Formula & Symmetry & Case & Functional & Result \\
\hline
SrZn(CO3)2 & R-3 & - & r²SCAN & elastic constant C15 -15.6 GPa \\
monoclinic (NH₃OH)Cl & P2₁/c, #14 & - & r2SCAN with spin–orbit coupling & hole-band spin splitting 0.00 meV; spin-splitting parameter α of the valence band 0.00 eV Å; SOC-induced conduction-band spin splitting 0.00 meV; k-linear conduction-band spin-splitting coefficient 0.00 eV Å \\
rhombohedral Rb₂SrBe₂H₈ & R3̄m, #166 & - & r2SCAN+rVV10 & Sr quadrupolar coupling magnitude 25.8 MHz; highest Sr NQR frequency 4.29 MHz; EFG V_zz (Be) -0.085 ×10²¹ V/m²; η_Q(Be) 0.00; Be quadrupolar coupling magnitude 0.109 MHz; highest Be NQR frequency 0.054 MHz \\
triclinic C₁₅H₁₂BrN₃O & P1̄, #2 & - & r2SCAN+rVV10 & ΔE_f -0.02 eV per atom \\
trigonal Cm₂CCl₂ & P3̄m1, #164 & - & r2SCAN+rVV10 & ΔE_f -1.61 eV per atom \\
trigonal Cs₃RbCu₂F₉ & P3̄m1, #164 & - & r²SCAN & occupation n_5p per Cs atom 5.9; normalized first moment of the occupied Cs 5p projected density of states about the VBM -6.26 eV; occupation n_4p per Rb atom 5.9; normalized first moment of the occupied Rb 4p projected density of states about the VBM -9.02 eV; occupation n_3d per Cu atom 8.9; normalized first moment of the occupied Cu 3d projected density of states about the VBM -3.29 eV \\
tetragonal La₂RhPdAs₂O₂ & P4̄m2, #115 & - & r²SCAN & average La Bader charge 2.01 e; average Rh Bader charge -0.29 e; average Pd Bader charge -0.27 e; average As Bader charge -0.37 e; average O Bader charge -1.36 e \\
hexagonal Ca₂ZnSn₃ & P6₃/mmc, #194 & 119Sn Mössbauer spectroscopy & r²SCAN & average Mössbauer isomer shift (IS) referenced to CaSnO₃ or SnO₂ 1.99 mm/s \\